When Co2TiSi (Fm-3m) (transition: Curie) is calculated with PBE force theorem, mean field, the mean-field Curie temperature by the force theorem is 571 K.
When WMn₂Co₄Ge (No. 141) (transition: Curie) is calculated with PBE force theorem, mean field, the mean-field Curie temperature by the force theorem is 1251 K.
We ran PBE force theorem, mean field on hexagonal MnFeP (transition: Curie) and found that its mean-field Curie temperature by the force theorem is 1193 K.
We ran PBE force theorem, mean field on B2 FeCo (transition: Curie) and found that its mean-field Curie temperature by the force theorem is 2221 K.
When Fe₇Co₄Si₅ (No. 38) (transition: Curie) is calculated with PBE force theorem, mean field, the mean-field Curie temperature by the force theorem is 1152 K.
We ran PBE force theorem, mean field on MnFeAs (P-62m) (transition: Curie) and found that its mean-field Curie temperature by the force theorem is 1032 K.
We ran PBE force theorem, mean field on MnCoIrGe (No. 216) (transition: Curie) and found that its mean-field Curie temperature by the force theorem is 1127 K.
When FePdCu (No. 44) (transition: Curie) is calculated with PBE force theorem, mean field, the mean-field Curie temperature by the force theorem is 1162 K.
We ran PBE force theorem, mean field on Co2Rh4GaAl (R-3m) (transition: Curie) and found that its mean-field Curie temperature by the force theorem is 735 K.